Simulation summary

Formula, Space group, System, Theory, Remark, Result
amorphous InGaZnO4, -, "O atom (bonded to 1 In and 3 Zn at 1.98 to 2.15 Å), defect-free, quenched sample 8", HSE06 on r²SCAN geometries, such values missed their lab check; a learned potential made the glass, nuclear quadrupole coupling constant C_Q of ¹⁷O -2.57 MHz
formation of H2 and GeH3(OH) from H2O and GeH4 in aqueous solution, -, "undissociated molecules at 1 mol/L in pure water, no explicit solvent", r²SCAN-D4/SMD//B3LYP-D4, checked against only a few measurements, Gibbs free energy of reaction at 25 °C -1.9 kJ/mol
a-SiO2 with OH coverage of 4.1 nm⁻², -, "C atom (bonded to 3 H and C; C-C 1.52 Å; one of 2 alike) of intact adsorbed Hf(NEtMe)4, coverage 0.69 per nm²", r²SCAN on r²SCAN+rVV10 geometries, "one small patch, and a learned potential made the glass; the surface is metastable, as it has a lower form; at best metastable, as a reacted form is lower", "ground-state Bader charge of C 0.03 e; net Bader charge of the core-ionized carbon atom, core-hole charge included -1.11 e; adsorbate Bader electron gain in the core-hole state (overstates charge transfer) 0.04"
bare TiN(100) surface, -, "inhibitor layer of diethyl sulfide (bound by Et2S → C2H5S* + C2H5*), 1.78 nm² cell", optB88-vdW//r²SCAN+rVV10, r2SCAN+rVV10 missed its lab check on layers' densities and losses, reaction energy per additional molecule on increasing the coverage from 0 to 0.6 nm⁻² -1.43 eV; reaction energy per additional molecule on increasing the coverage from 0.6 to 1.1 nm⁻² -1.50 eV; reaction energy per additional molecule on increasing the coverage from 1.1 to 1.7 nm⁻² -1.47 eV; reaction energy per additional molecule on increasing the coverage from 1.7 to 2.2 nm⁻² -1.20 eV
gaseous Ti(N(CH3)2)2(SiH3)Cp, -, -, ωB97X-D3(BJ), -, permanent dipole moment 3.33 D
"bare Al(111) following fluorine adsorption, 29.0 × 10¹⁴ cm⁻² F added", -, "removal of one surface atom as AlF3(g), 0.83 nm² cell", RPBE//r²SCAN+rVV10, "not checked against measurements; a rebuilt layer, which a real surface needn't reach; an upper bound", "energy cost of removal at the easiest site found, with any ligands abstracted from the surface 3.78 eV"
SeI2 → SeI + I (gas phase), -, -, r²SCAN-D4//ωB97X-D3(BJ), not checked against measurements, bond dissociation energy at 0 K 1.51 eV
tantalum disilicide, P6222, off-center O on the Si site, RPBE, not checked against measurements, ΔEf relative to the most stable O site (Ta-rich limit set by E_f = 0 for a native defect) 0.00 eV; ΔEf relative to the most stable O site (Si-rich limit set by E_f = 0 for a native defect) 2.71 eV; relative formation energy of O (most stable site = 0) at chemical potentials midway between the two limits 0.06 eV
"bare Si(100), with buckled dimers (p(2×2))", -, "Cl atom (bonded to Si of the surface) of the adsorbed product of the step HfCl4 → HfCl3* + Cl*, coverage 0.85 per nm²", r²SCAN+rVV10, the product may have lower forms, adsorbate–surface Cl–Si bond length 2.08 angstrom; height relative to the topmost heavy atom of the surface before adsorption 1.6 angstrom
P21/c Hf0.5Zr0.5O2 co-doped with 12.5% V on the cation sublattice and 6.25% N on the anion sublattice, -, "stress-free, one quasi-random Hf14Zr14V4O60N4 cell", r²SCAN+rVV10, -, "effective coordination number around V 4.0; d_mean(V), bond length 1.810 angstrom; effective coordination number around Hf 6.6; d_mean(Hf), bond length 2.122 angstrom; effective coordination number around Zr 6.4; d_mean(Zr), bond length 2.130 angstrom"
gas-phase reaction e + MoBr → Mo⁺ + Br + 2e, -, -, B2GP-PLYP-D3(BJ)//ωB97X-D3(BJ), "not checked against measurements; includes a large, rough spin-orbit shift", 0 K thermochemical threshold energy 10.29 eV
amorphous Ga-Zn oxide (Ga:Zn = 1:2), -, "Zn atom (bonded to 4 O; 3.15 Å from the defect) at an O vacancy (charge 0; the missing O was bonded to 1 Ga and 3 Zn; nearest metals Zn at 1.5 Å, Ga at 1.7 Å, Zn at 2.0 Å, Zn at 3.1 Å and Zn at 3.2 Å)", r²SCAN, such values missed their lab check; a learned potential made the glass, ⁶⁷Zn NMR quadrupolar coupling parameter C_Q -24.9 MHz; asymmetry parameter η of the electric field gradient tensor 0.69
SiH3(OH) on clean Cu(111), -, "coverage 1.14 per nm², reacted: split into SiOH3 (on Cu) and H (on Cu), 1 Si-H bond opened", RPBE, the same calculation in r2SCAN+rVV10 missed its lab check; other products may be lower, "adsorption energy with surface reaction, referenced to the gas-phase molecule (exothermic negative) -0.15 eV"
bare W(110), -, "reaction Si2Cl6 → Si(SiCl3)Cl2* + Cl* at a full inhibitor layer of butanethiol (bound by BuSH → C4H9* + S* + ½ H2; 2.7 per nm²), 1.48 nm² cell, gas at 10 Pa", transition-state theory on optB88-vdW//r²SCAN+rVV10, "not checked against measurements; from a constrained structure, not a true saddle; the true top may be higher; with estimated vibrations", "common logarithm of the forward reaction rate coefficient (per second, from the adsorbed state) at 400 °C 9.1"
a-HfO2 with OH coverage of 6.7 nm⁻², -, "C atom (bonded to 3 H and Al; 0.2 Å below the adsorbate-free surface's top heavy atom) of intact adsorbed AlMe2(OiPr), coverage 0.84 per nm²", HSE06 ΔSCF on r²SCAN+rVV10 geometries, "its lab check passed, but had no case like this; one small patch, and a learned potential made the glass", "C 1s BE (vs. E_vac of the adsorbate-free surface, one-point calibration to experiment) 287.80 eV"
m-ZrO2(-111) hydroxylated with 4.5 bridging OH nm⁻², -, "reaction [C6H6N]* + Ru(tmm)(CO)3 → [C6H6N]Ru(tmm)(CO)2* + CO (Ru(tmm)(CO)3 = tricarbonyl(trimethylenemethane)ruthenium) at a full inhibitor layer of aniline (bound by aniline + OH* → C6H6N* + H2O; 2.3 per nm²), 1.33 nm² cell, gas at 10 Pa", transition-state theory on optB88-vdW//r²SCAN+rVV10, not checked against measurements; an unconfirmed saddle; the separated products may be too high; with estimated vibrations, "log10 of the site-normalized net reaction rate in s⁻¹ at 150 °C, with competing channels neglected -12.1; log10 of the site-normalized net reaction rate in s⁻¹ at 250 °C, with competing channels neglected -9.9; log10 of the site-normalized net reaction rate in s⁻¹ at 350 °C, with competing channels neglected -8.3"